TiIrGe [P-6m2], neutral C interstitial, 36-atom cell, from the pure elements
functional: HSE06
remark: doubtful: it includes the strain energy of another functional's geometry
formation energy: 1.66 eV

Sr2Bi2O2S3 [C2/m]
functional: PBEsol
electron effective mass m*: 0.40 mₑ

barium titanate (BaTiO$_3$) [P2$_1$/m], Cs$_{\mathrm{Ba}}$, 1 in 6
functional: r2SCAN
computed widest gap in the density of states around E$_F$: 3.221 eV
computed gap between the highest occupied and lowest unoccupied levels: 0.972 eV
measured: undoped BaTiO3 (tetragonal perovskite): band gap = 3.2 eV (approximate value)

RhTa$_8$, thin (110)-oriented layer, about 14 Å thick, with V for the outermost Ta
functional: r2SCAN
net magnetization: 0.52 μB per atom

ZrMg$_6$O$_8$ [Fm$\bar{3}$m], S$_{\mathrm{O}}$ (5-fold site), 1 in 32
functional: r2SCAN+D3(BJ)
ΔE$_{sub}$: 3.71 eV

Sn$_2$ZrS$_6$ [P$\bar{3}$1m], atomically thin sheet, 3 layers
functional: rVV10
cleavage energy: 0.34 J/m^2

Y2ZrPd9 [P4/mmm], In substituting for Pd (site 4 of 4), 1 in 18
functional: v2-sregTM
DOS near E$_F$ (about ±0.4 eV): 0.201 states/eV per atom

BiAgCa$_2$Se$_4$ [P2/m], neutral V$_{\mathrm{Bi}}$, 32-atom cell, from the pure elements
functional: SCAN+rVV10
remark: doubtful: it includes the strain energy of another functional's geometry
formation energy: 2.88 eV

Zn$_2$Cd$_3$S$_2$Te$_3$ [Cm], neutral S$_{\mathrm{Te}}$ (next to 4 Cd), 30-atom cell
functional: PBEsol
computed gap between the highest occupied and lowest unoccupied levels: 0.000 eV

Al$_3$GaP$_2$Sb$_2$ [Cm], Te$_{\mathrm{Sb}}$ (site 2 of 2), 1 in 12
functional: PBEsol
remark: doubtful
ΔE$_{sub}$: -0.01 eV

orthorhombic dicobalt silicide, Au$_{\mathrm{Si}}$, 1 in 8
functional: r2SCAN
ΔE$_{sub}$: 3.29 eV

Nb$_{10}$Si$_6$C [P$\bar{3}$1m], neutral Nb$_{\mathrm{i}}$, 34-atom cell
functional: TASK
DOS near E$_F$ (about ±0.4 eV): 0.431 states/eV per atom